First-principles data

Crystal & Symmetry & System & Theory & Remark & Result \\
\hline
monoclinic HfO$_{2}$ & P2$_{1}$/c, no. 14 & interstitial O next to the H interstitial, net spin 1 μB at charge -2 and 0 μB at charge -3, in a metastable form at charge -2 & HISS & one charge is never the lowest (negative U); the pair isn't bound at some charges; the host also self-traps holes; such barriers missed their lab check, and real ones can be far lower & hole capture barrier from Marcus theory (initial charge state -3) 0.27 eV \\
hexagonal La$_{2}$O$_{3}$ & P-3m1, no. 164 & La-site Sb, net spin 0 μB at charge +2 and 1 μB at charge +1, in a metastable form at charge +2 & HISS & one charge is never the lowest (negative U); such barriers missed their lab check, and real ones can be far lower & Marcus electron-capture barrier, q = +2 0.43 eV \\
4H-SiC & - & interstitial C next to Si-site Mg, on the quasi-cubic site of Si, net spin 0 μB at charge +2 and 1 μB at charge +1, in a metastable form at charge +1 & DFT-r2SCAN & the same atoms are lower as another defect; such barriers missed their lab check, and real ones can be far lower & Marcus electron-capture barrier, q = +2 1.32 eV; classical barrier for hole capture at charge state +1 (configuration-coordinate diagram) 0.02 eV; hole capture barrier from Marcus theory (initial charge state +1) 0.01 eV \\
diamond cubic Si & Fd-3m & Pt on Si's site next to interstitial F, net spin 0 μB at charge +1 and 1 μB at charge 0, in a metastable form at charge 0 & DD-r2SCAN & it has rearranged away from the named sites; such barriers missed their lab check, and real ones can be far lower & Marcus electron-capture barrier, q = +1 0.21 eV; hole capture barrier from Marcus theory (initial charge state 0) 1.77 eV \\
beta-Ga2O3 & C2/m & N on O's site next to interstitial H, on the O site with 3 Ga neighbours at a mean 1.87 Å, net spin 0 μB at charge +2 and 1 μB at charge +1, in a metastable form at charge +1 & HISS & a lower electronic state was found; one charge is never the lowest (negative U); the pair isn't bound at some charges; from an extrapolated curve; such barriers missed their lab check, and real ones can be far lower & Marcus electron-capture barrier, q = +2 0.00 eV \\
rutile TiO$_{2}$ & P4$_{2}$/mnm, no. 136 & Ti-site Al, net spin 1 μB at charge 0 and 0 μB at charge -1 & HISS & depends on the cell's size; from an extrapolated curve; such barriers missed their lab check, and real ones can be far lower & Marcus electron-capture barrier, q = 0 0.43 eV \\
bixbyite In$_{2}$O$_{3}$ & - & missing In atom next to In-site Ti, on the In site with 6 O neighbours at a mean 2.18 Å and the In site with 6 O neighbours at a mean 2.19 Å, net spin 1 μB at charge -1 and 0 μB at charge -2, in a metastable form at charge -1 & DD-r2SCAN & one charge is never the lowest (negative U); the host also self-traps holes; such barriers missed their lab check, and real ones can be far lower & hole capture barrier from Marcus theory (initial charge state -2) 0.16 eV \\
C & Fd-3m & Be on C's site next to O on C's site, net spin 1 μB at charge +1 and 0 μB at charge 0 & HISS & such barriers missed their lab check, and real ones can be far lower & hole capture barrier from Marcus theory (initial charge state 0) 0.02 eV \\
monoclinic ZrO$_{2}$ & - & Zr-site Pt, net spin 1 μB at charge +1 and 0 μB at charge 0 & HISS & the carrier changes its orbital on the way; the host also self-traps holes; such barriers missed their lab check, and real ones can be far lower & hole capture barrier from Marcus theory (initial charge state 0) 0.01 eV \\
zinc-blende GaSb & F-43m & Cr on Ga's site, net spin 3 μB at charge 0 and 4 μB at charge -1 & DFT-r2SCAN & may be a broken-symmetry spin state; such barriers missed their lab check, and real ones can be far lower & Marcus electron-capture barrier, q = 0 0.02 eV; hole capture barrier from Marcus theory (initial charge state -1) 0.19 eV \\
wurtzite GaN & P6$_{3}$mc, no. 186 & Ta interstitial, net spin 1 μB at charge +2 and 0 μB at charge +1, in a metastable form at charge +2 & DD-r2SCAN & the same atoms are lower as another defect; other motions may carry the capture; such barriers missed their lab check, and real ones can be far lower & hole capture barrier from Marcus theory (initial charge state +1) 0.61 eV \\
ZrHfO$_{4}$ & Pc, no. 7 & Hf-site Ti, net spin 0 μB at charge 0 and 1 μB at charge -1 & DD-r2SCAN & such barriers missed their lab check, and real ones can be far lower & Marcus electron-capture barrier, q = 0 0.33 eV \\
2H-WS$_{2}$ & - & S-site N, net spin 1 μB at charge 0 and 0 μB at charge -1 & DFT-r2SCAN & depends on the cell's size; such barriers missed their lab check, and real ones can be far lower & hole capture barrier from Marcus theory (initial charge state -1) 0.18 eV \\
hexagonal BN & - & missing B atom, net spin 2 μB at charge -1 and 1 μB at charge -2 & HISS & other motions may carry the capture; one vibration describes it poorly; such barriers missed their lab check, and real ones can be far lower & Marcus electron-capture barrier, q = -1 0.09 eV \\
diamond-cubic Ge & Fd-3m & B on Ge's site next to N on Ge's site, net spin 0 μB at charge 0 and 1 μB at charge -1 & DFT-r2SCAN & the pair isn't bound at some charges; such barriers missed their lab check, and real ones can be far lower & Marcus electron-capture barrier, q = 0 0.02 eV; hole capture barrier from Marcus theory (initial charge state -1) 0.48 eV \\
CuAu-I ordered GaInAs$_{2}$ & - & Ga-site Pd, net spin 0 μB at charge +1 and 1 μB at charge 0 & DFT-HSE06 & such barriers missed their lab check, and real ones can be far lower & Marcus electron-capture barrier, q = +1 1.24 eV; classical barrier for hole capture at charge state 0 (configuration-coordinate diagram) 0.00 eV; hole capture barrier from Marcus theory (initial charge state 0) 0.00 eV \\
zinc-blende SiGe & - & O interstitial next to a missing Si atom, an ordered alloy, net spin 0 μB at charge 0 and 1 μB at charge -1 & DFT-HSE06 & the same atoms are lower as another defect; such barriers missed their lab check, and real ones can be far lower & Marcus electron-capture barrier, q = 0 0.39 eV; hole capture barrier from Marcus theory (initial charge state -1) 0.29 eV \\
rutile SnO$_{2}$ & - & Sn-site Al, net spin 2 μB at charge +1 and 1 μB at charge 0 & HISS & such barriers missed their lab check, and real ones can be far lower & Marcus electron-capture barrier, q = +1 0.46 eV; classical barrier for hole capture at charge state 0 (configuration-coordinate diagram) 0.04 eV; hole capture barrier from Marcus theory (initial charge state 0) 0.04 eV \\
zinc-blende GaP & - & Ga-site Pt, net spin 1 μB at charge 0 and 0 μB at charge -1 & HISS & the spin is unsure; a lower electronic state was found; such barriers missed their lab check, and real ones can be far lower & Marcus electron-capture barrier, q = 0 1.78 eV; hole capture barrier from Marcus theory (initial charge state -1) 0.77 eV \\
rhombohedral AlLaO$_{3}$ & R-3c, no. 167 & Al-site vanadium, net spin 1 μB at charge +1 and 2 μB at charge 0 & HISS & the carrier changes its orbital on the way; such barriers missed their lab check, and real ones can be far lower & Marcus electron-capture barrier, q = +1 1.00 eV; hole capture barrier from Marcus theory (initial charge state 0) 0.69 eV \\
zinc-blende GaAs & - & Ga-site Rh, net spin 0 μB at charge +2 and 1 μB at charge +1 & DFT-HSE06 & one charge would lose its carrier to a band; such barriers missed their lab check, and real ones can be far lower & Marcus electron-capture barrier, q = +2 2.35 eV; classical barrier for hole capture at charge state +1 (configuration-coordinate diagram) 0.04 eV; hole capture barrier from Marcus theory (initial charge state +1) 0.04 eV \\
α-quartz SiO2 & P3221 & F on O's site next to Mg on Si's site, net spin 1 μB at charge 0 and 0 μB at charge -1 & DFT-r2SCAN & the carrier changes its orbital on the way; such barriers missed their lab check, and real ones can be far lower & hole capture barrier from Marcus theory (initial charge state -1) 0.06 eV \\
alpha-quartz GeO$_{2}$ & - & O-site F, net spin 1 μB at charge 0 and 0 μB at charge -1, in a metastable form at charge 0 & DFT-r2SCAN & one charge is never the lowest (negative U); it has rearranged away from the named sites; the carrier moves to other atoms on the way, and a lower barrier may exist; one vibration describes it poorly; from an extrapolated curve; such barriers missed their lab check, and real ones can be far lower & hole capture barrier from Marcus theory (initial charge state -1) 0.09 eV \\